{"formula": "clean Ta(110)", "case": "surface Ta atom (bonded to 10 Ta, and to N of the adsorbate; 0.4 Å above the adsorbate-free surface's top heavy atom) beside intact adsorbed SiMe3(NHSiMe3), at a coverage of 0.81/nm²", "xc": "r2SCAN on r2SCAN+rVV10 geometries", "ground-state QTAIM charge of Ta [e]": 0.19, "final-state Bader charge of Ta, including the core-hole charge [e]": -0.49}